r²SCAN gives Pd2AuIn intermetallic [I4/mmm] a calculated density of 13.07 g/cm^3, an E_compound − E_competing phases of 11 meV/atom, a cohesive energy per atom of 3.97 eV/atom and a N(E_F) of 0.25 per eV per atom.
r²SCAN+U predicts that barium copper oxide (BaCu2O4) [Imma] has a calculated density of 4.96 g/cm^3.
r²SCAN gives Os4ThNa2Si2P2 [P4/nmm] a calculated density of 9.83 g/cm^3, an E_compound − E_competing phases of 21 meV/atom, a cohesive energy per atom of 5.75 eV/atom and a N(E_F) of 0.31 per eV per atom.
DFT-LDA gives Zr2IrAu2Zn [Amm2] a calculated density of 13.53 g/cm^3, an E_compound − E_competing phases of 68 meV/atom and a N(E_F) of 0.29 per eV per atom.
r²SCAN predicts that wurtzite GaN has a calculated density of 6.11 g/cm^3 and a cohesive energy per atom of 4.47 eV/atom. In the lab, it shows a density of 6.095 g/cm³ (wurtzite, 300 K) and a cohesive energy of 4.56 eV per atom.
r²SCAN gives TiIr [P4/mmm] a calculated density of 13.41 g/cm^3, an E_compound − E_competing phases of 24 meV/atom, a cohesive energy per atom of 6.82 eV/atom and a N(E_F) of 0.93 per eV per atom.
r²SCAN+U predicts that nickel cobalt oxide (Ni10Co5O16) [R-3m] has a calculated density of 6.51 g/cm^3 and an E_compound − E_competing phases of 46 meV/atom.
r²SCAN gives sodium actinium sulfide (NaAcS2) [R-3m] a calculated density of 4.75 g/cm^3, an E_compound − E_competing phases of 8 meV/atom and a cohesive energy per atom of 4.73 eV/atom.
r²SCAN+rVV10 gives indium gallium aluminum nitride (InGa5Al2N8) [I-4m2] a calculated density of 5.65 g/cm^3, an E_compound − E_competing phases of 49 meV/atom and a cohesive energy per atom of 4.81 eV/atom.
r²SCAN+rVV10 predicts that CuS2 [P-421m] has a calculated density of 3.91 g/cm^3, an E_compound − E_competing phases of 59 meV/atom, a cohesive energy per atom of 3.58 eV/atom and a N(E_F) of 0.62 per eV per atom. As measured, CuS2 (pyrite type, Pa-3) has a density of 4.24 g/cm³.
r²SCAN predicts that hafnium niobium nitride (Hf11Nb5N16) [I4mm] has a calculated density of 12.09 g/cm^3, an E_compound − E_competing phases of 68 meV/atom, a cohesive energy per atom of 7.29 eV/atom and a N(E_F) of 0.21 per eV per atom.
r²SCAN+rVV10 gives AlGe2Se [R-3m] a calculated density of 4.38 g/cm^3 and a cohesive energy per atom of 4.07 eV/atom.
r²SCANh gives W7HfCa23PoO48 [P-1] a calculated density of 5.42 g/cm^3.
r²SCAN gives silver vanadium tungsten oxide (Ag4VWO8) [F-43m] a calculated density of 6.92 g/cm^3, an E_compound − E_competing phases of 60 meV/atom, a cohesive energy per atom of 4.70 eV/atom and a N(E_F) of 0.57 per eV per atom.
r²SCAN+rVV10 predicts that strontium indium selenide (SrIn2Se4) [Pnma] has a calculated density of 5.88 g/cm^3, an E_compound − E_competing phases of 22 meV/atom and a cohesive energy per atom of 3.76 eV/atom.
r²SCAN gives MgCr2Pt8Cu [P4/mmm] a calculated density of 16.53 g/cm^3, an E_compound − E_competing phases of 37 meV/atom, a cohesive energy per atom of 5.24 eV/atom and a N(E_F) of 0.90 per eV per atom.
r²SCAN gives Ti15Zr8GeO47 [P1] a calculated density of 4.99 g/cm^3, an E_compound − E_competing phases of 28 meV/atom and a cohesive energy per atom of 6.95 eV/atom.
r²SCAN predicts that silver platinum oxide (AgPtO2) [Pmmm] has a calculated density of 9.88 g/cm^3, an E_compound − E_competing phases of 101 meV/atom, a cohesive energy per atom of 3.94 eV/atom and a N(E_F) of 0.42 per eV per atom.
r²SCAN+rVV10 predicts that Bi4NbTi5BaCsSb4 [Fmm2] has a calculated density of 7.62 g/cm^3, a cohesive energy per atom of 4.04 eV/atom and a N(E_F) of 0.357 per eV per atom.
r²SCAN+U predicts that NaCa2Mn2As3O12 [I41/acd] has a calculated density of 4.26 g/cm^3 and an E_compound − E_competing phases of -27 meV/atom. Experiment gives NaCa2Mn2As3O12 (manganberzeliite, Ia-3d) a density of 4.21 g/cm³.
r²SCAN predicts that Li5Ta6Se12 [Pnnm] has a calculated density of 7.96 g/cm^3, an E_compound − E_competing phases of -4 meV/atom, a cohesive energy per atom of 4.88 eV/atom and a N(E_F) of 0.19 per eV per atom.
r²SCAN gives titanium oxide (TiO2) [C2/m] a calculated density of 4.03 g/cm^3, an E_compound − E_competing phases of 48 meV/atom and a cohesive energy per atom of 6.73 eV/atom. In the lab, TiO2 (rutile, P42/mnm) shows a density of 4.25 g/cm³ (synthetic) and a cohesive energy of 6.6 eV per atom.
r²SCAN+rVV10 predicts that Mg8InBi6 intermetallic [R-3] has a calculated density of 6.13 g/cm^3, an E_compound − E_competing phases of 30 meV/atom, a cohesive energy per atom of 2.41 eV/atom and a N(E_F) of 0.28 per eV per atom.
r²SCAN+rVV10 predicts that Na2Y2BiTe2 [P-3m1] has a calculated density of 5.40 g/cm^3, a cohesive energy per atom of 3.78 eV/atom and a N(E_F) of 0.304 per eV per atom.